First-principles data

Calculations on a 2D sheet of tungsten(IV) sulfide in P63/mmc (layer count 3) with LDA (VWN) yield a harmonic average of the effective mass of holes over crystal directions of 0.689 m_0. With LDA, we obtain for a 2D sheet of α-platinic oxide in P-3m1 (layer count 4) a harmonic average of the effective mass of holes over crystal directions of 1.950 m_0. Calculations on Mg3Cd3Te5S in P31m with LDA yield a harmonic average of the effective mass of holes over crystal directions of 0.268 m_0. With GGA-PBE, we obtain for GaB3As4 in P-43m a harmonic average of the effective mass of holes over crystal directions of 0.198 m_0. With optB88-vdW, we obtain for a 2D sheet of CdGeBr4Cl2 (remark: doubtful) a harmonic average of the effective mass of holes over crystal directions of 2.107 m_0. Calculations on InGaAlN3 in P3m1 with LDA (remark: doubtful) yield a harmonic average of the effective mass of holes over crystal directions of 0.355 m_0. With PBE+D3(BJ), we obtain for Zr2Se3S3 in Pm (remark: doubtful: the gap is so narrow that the bands may be inverted) a harmonic average of the effective mass of holes over crystal directions of 0.356 m_0. With r²SCAN, we obtain for HfMoN2O2 in C2/m a harmonic average of the effective mass of holes over crystal directions of 1.751 m_0. Calculations on a 2D sheet of bulk Janus 3R-MoSSe (1L) with LDA (remark: doubtful) yield a harmonic average of the effective mass of holes over crystal directions of 0.681 m_0. Calculations on CsKTl2O2 in P-1 with r²SCAN (remark: doubtful) yield a harmonic average of the effective mass of holes over crystal directions of 1.751 m_0. Calculations on TiSnSe4O12 in P-1 with GGA-PBEsol yield a harmonic average of the effective mass of holes over crystal directions of 2.324 m_0 and a mixing energy relative to TiSe2O6 and SnSe2O6 in the P21/c structure of -0.852 meV atom⁻¹. Calculations on BiSbSTe2 in R3m with PBE+D3(BJ) yield a harmonic average of the effective mass of holes over crystal directions of 0.135 m_0, an isotropic shear modulus μ (Hill approximation) of 24.55 GPa, an E_Hill of 61.20 GPa, a C11 of 83.62 GPa and a C12 of 23.71 GPa.